Simulation summary

Formula; Symmetry; Case; Method; Electron affinity [eV]; experimental value
BaAgSeF; P4/nmm, no. 129; (100) facet, 6.5 Å slab; DFT (PBEsol); 2.41; -
Mg3Zn3S5Se; Cm; (010) surface, 5.9 Å film; HSE12; 2.79; -
InGaAl3Sb5; Imm2, no. 44; (010) facet, 8.8 Å slab; DFT (PBEsol); 4.11; -
SrOs2O6; P-31m; (10-11) surface, 3.4 Å film; DFT (PBEsol); 4.29; -
LiI; Fm-3m; (110) surface, 4.2 Å film; DFT (r2SCAN); 1.76; LiI (Fm-3m): electron affinity 1.4 eV
NaAsS2; C2/c, no. 15; (001) facet, 8.2 Å slab; rSCAN; 3.85; -
BaSrZnP2; Cmc21, no. 36; (110) facet, 8.2 Å slab; BLYP; 0.49; -
CaMgGe; P4/nmm, no. 129; (100) facet, 13.1 Å slab; HSE12s; 2.99; -